Calculated properties

With PBEsol, we obtain for the band of the Hf-O stretch of O bonded to Hf and Si (mixed with the motion of the slab's own bonds; one mode per cell) at the reacting site after the step O-H* + HfCl4 → O-HfCl3* + HCl on Si(111)–OH at 100% coverage of the Si atop sites (cell area 1.2 nm²) (remark: not checked against measurements; an idealized termination; the product may have lower forms) an IR intensity per cell with the field normal to the surface of 2.5 km/mol.

Calculations on the band of the antisymmetric C-H stretch of CH2 bonded to C and Si (mixed with the C-H stretch of CH2 bonded to two C; one mode per cell) at the reacting site before the step O-H* + O-Si(nPr)Cl2* → (O)2Si(nPr)Cl* + HCl (earlier: Si(nPr)Cl3 binds at O-H and loses Cl as HCl) on amorphous SiO2 with 4.1 OH per nm² (1.5 nm² cell) with rev-vdW-DF2 (remark: not checked against measurements; one small patch, and a learned potential made the glass) yield an IR intensity per cell with the field normal to the surface of 0.0 km/mol.

Calculations on the band of the bend of OH bonded to Ga (the lower in wavenumber of 2 such; one mode per cell) at the reacting site after the step O-GaMe2* + H2O → O-GaMe(OH)* + CH4 (earlier: GaMe3 binds at O-H and loses Me as CH4) on OH-terminated amorphous InGaZnO₄ (6.9 OH nm⁻²) (cell area 1.2 nm²) with PBEsol (remark: not checked against measurements; one small patch, and a learned potential made the glass; the product may have lower forms; rough, from few k-points) yield an infrared intensity per cell, sum of the two in-plane polarizations of 120 km/mol.

With rev-vdW-DF2, we obtain for the band of the Si-N stretch of NH2 bonded to Hf and Si (one mode per cell) at the reacting site after the step N-H* + Hf(NMe2)4 → N-Hf(NMe2)3* + HNMe2 on β-Si₃N₄(0001) functionalized with NH₂ at 6.0/nm² and NH at 6.0/nm² (cell area 1.5 nm²) (remark: not checked against measurements; the product may have lower forms) an IR intensity per cell with the field normal to the surface of 40 km/mol.

With r2SCAN+rVV10, we obtain for the band of the Ga-O stretch of OH bonded to Ga (mixed with the antisymmetric Ga-N stretch of NH bonded to three Ga; 6 modes per cell) on GaN(101̄0) passivated with one OH group on every outermost Ga and one H atom on every outermost N (cell area 1.0 nm²) (remark: not checked against measurements) an IR intensity per cell with the field normal to the surface of 130 km/mol.